Simulation summary

* wurtz-stannite CdCu2SiS4: HSE06 lowest zone-centre optic mode frequency (negative when imaginary) 54.30 cm⁻¹
* Hf2VS3Te3 (P3m1): LDA net magnetic moment μ 0.13 μB/atom
* Y2AgAl7 (P-4m2): HSE06 density of states within about 0.2 eV of the Fermi energy 0.295 states/eV per atom
* Nb2TaMo (Cmm2): HSE06 density of states within about 0.2 eV of the Fermi energy 0.841 states/eV per atom, Fermi-surface average of vF 5.472 10⁵ m/s